low-cristobalite SiO<sub>2</sub>(101) (single-silanol coverage: 4.9 nm⁻²), band of the bend of OH bonded to Si (the 3rd highest in wavenumber of 3 such; 3 modes per cell) at the reacting site before the step Hf-O-H* + HfCl4 → Hf-O-HfCl3* + HCl (earlier: HfCl4 binds at O-H and loses Cl as HCl, then H2O replaces the grafted group's Cl with OH, releasing HCl (three times)), 1.6 nm² supercell by rev-vdW-DF2 (remark: such values missed their lab check in r2SCAN+rVV10; less sure, as it couples to atoms that were held) => intensity-weighted mean harmonic frequency 887 1/cm
otherwise H-terminated Si(110), band of the rock of SiH3 bonded to Si (2 modes per cell) at the reacting site after the step Si2H6(g) → Si2H5* + H* (at two bonded surface atoms (bare Si and bare Si)), 1.3 nm² supercell by rev-vdW-DF2 (remark: the product may have lower forms) => intensity-weighted mean harmonic frequency 494 1/cm